DFT results

Task: estimate the B3LYP result for Ti2ZrO6 in C2.
Answer: computed largest gap near EF 5.690 eV and computed electronic gap between occupied and empty levels 5.690 eV

Q: What does rVV10 give for a neutral S vacancy defect in TiHf2SSe5 in P3m1 (supercell of 36 atoms)?
A: The average DOS within approximately ±0.4 eV of the Fermi level is 0.362 states/eV per atom.

Q: What does r2SCAN meta-GGA give for Mg6Sn5Bi in C2/m?
A: The average DOS within approximately ±0.4 eV of the Fermi level is 0.380 states/eV per atom.

Task: estimate the HSE06 hybrid DFT result for the (010) surface of Fe5Ir in Cmmm (8.6 Å film).
Answer: computed band gap Eg 0.0 eV

Q: What does HSE06 hybrid DFT give for a (110) slab of MgSr8Ba2 in C2/m (slab thickness = 12.1 Å) (remark: doubtful: it includes the strain energy of another functional's geometry)?
A: The γ_surf is 0.3 J m⁻².

Q: What does TASK give for a 2D form of W2SeTe3 in P2_1/m (1L) (remark: doubtful)?
A: The electron affinity (EA) is 3.5 eV.

Task: estimate the HISS result for ScZn2As2 in P-3m1.
Answer: computed band gap Eg 0.0 eV

Task: estimate the r2SCAN+D3(BJ) result for Sn2BaO3 in C2/c (remark: doubtful).
Answer: CBM effective mass 0.58 m_0

Task: estimate the vdW-DF3-opt2 result for a thin (010)-oriented layer of Rh2Ti (slab thickness of about 8 Å).
Answer: workfunction 4.7 eV

Q: What does PET-OMAD-S (machine-learned potential) give for Cs3InBr4 in I4/mmm?
A: The volume is 43 Å³/atom.

Q: What does r2SCAN meta-GGA give for a (10-11) slab of Co7Ti6 in R-3m (slab thickness = 8.1 Å) (remark: doubtful)?
A: The average DOS within approximately ±0.2 eV of the Fermi level is 0.986 states/eV per atom, the spin polarization P close to the Fermi level is -31.88 % and the largest local spin magnetic moment μ_spin is 1.817 μ_B.

Task: estimate the rMS-RPBEl result for Te-site Sb (site 1 of 5) in Ge8S3Te5 in Pm (1 of 10 replaced) (remark: doubtful: it includes the strain energy of another functional's geometry).
Answer: energy of substitution 0.6 eV